Simulation summary

r2SCAN meta-GGA predicts that an O atom (bonded to 1 In, 1 Ga and 2 Zn; 2.85 Å from the defect) at an O vacancy holding one H (charge +1; as H on metal; the missing O was bonded to 3 In and 1 Zn; nearest metals In at 2.0 Å, Zn at 2.0 Å, In at 2.3 Å, In at 2.4 Å and Ga at 3.2 Å) in amorphous phase of In-Ga-Zn-O with 2:1:1 cation stoichiometry (remark: such values missed their lab check; a learned potential made the glass) has a ¹⁷O quadrupolar coupling constant C_Q of 3.46 MHz and an electric field gradient asymmetry parameter of 0.38. HSE06 on r2SCAN geometries gives an O atom (bonded to 3 Ga; 2.85 Å from the defect) at an O vacancy (charge 0; the missing O was bonded to 2 Ga and 1 Zn; nearest metals Ga at 1.4 Å, Ga at 1.7 Å, Zn at 2.3 Å, Ga at 3.1 Å and Ga at 3.1 Å) in a-Ga-Zn-O (cation ratio Ga:Zn = 2:1) (remark: such values missed their lab check; a learned potential made the glass) a ¹⁷O quadrupolar coupling constant C_Q of 6.26 MHz.